{"compound": "InAl3P4", "space_group": "P-43m", "system": "Ca on In's site, an ordered alloy", "method": "DD-RSH-CAM", "remark": "a lower state may be missing; a further charge may be stable; this method missed its lab check", "highest thermodynamically stable charge state [e]": 1, "lowest charge state that is stable [e]": -1}
{"compound": "rock-salt PbS", "system": "Mg at an interstitial site", "method": "DD-RSH-CAM", "remark": "a further charge may be stable; a lower state may be missing; this method missed its lab check", "highest thermodynamically stable charge state [e]": 2, "lowest charge state that is stable [e]": 0.00}